Computed values

Calculations on SnPdPr [P6̄2m] with r2SCAN meta-GGA yield an interband ε2 (3 eV) of 20 and an interband ε2 (5 eV) of 7.7. With r2SCAN meta-GGA, we obtain for TiNi2Pd6 [C2/m] a states at the Fermi level of 0.80 per eV per atom. Calculations on La6CoCu2 [P21/c] with r2SCAN meta-GGA yield a mean Bader charge (La) of 0.78 e, a mean Bader charge (Co) of -1.50 e and a mean Bader charge (Cu) of -1.60 e. With r2SCAN meta-GGA, we obtain for Zn₄Ag₇Ca₃ [C2/m] a nearest neighbours (Ag–Zn) of 2.61 Å and a nearest neighbours (Ca–Zn) of 3.12 Å.